compound & symmetry & functional & density [g/cm³] & energy above competing phases [meV/atom] & cohesive energy [eV/atom] & states at Fermi level [per eV per atom] \\
\hline
GaS$_2$ & No. 115 & r²SCAN+rVV10 & 3.27 & 298 & 3.44 & 0.39 \\